First-principles data

1. LaO(OH) in P2$_1$/m, No. 11: DFT-r2SCAN average volume per atom 13.4 Å³ per atom
2. Fe$_{17}$O$_{24}$ in Pm, No. 6: r²SCAN+U average volume per atom 11.0 Å³ per atom